r2SCAN on r2SCAN+rVV10 geometries gives a surface In atom (bonded to 5 O; 1.5 Å below the adsorbate-free surface's top heavy atom) beside the adsorbed product of the step O-H* + MgCp2 → O-Mg(C5H5)* + CpH on OH-terminated bixbyite In2O3(111) with a bridging OH density of 3.4 nm⁻² (adsorbate coverage of 0.56 per nm²) (remark: the product may have lower forms) an In Bader charge (ground state) of 1.88 e and a net Bader charge of the core-ionized indium atom, core-hole charge included of 2.27 e.